Computed values

r2SCAN predicts that V8GeSi8As7 (P4mm) has a magnetic moment of 0.00 μB/atom.
RPBE gives the (100) surface plane of La4GaTe3 (Pm-3m) (remark: on the La2GaTe side of (100), next to Ga and La, at a higher saddle than the lowest, with the bond at 1.93 Å) a transition-state energy for splitting N2 in RPBE of 0.70 eV.
HSE06 predicts that BeZnSi2As4 (P222_1) has a calculated least direct gap of 1.59 eV and a calculated band gap with spin-orbit coupling of 1.49 eV.
HSE06 predicts that LaAg3Al4O12 (Im-3) has a calculated band gap of 2.72 eV.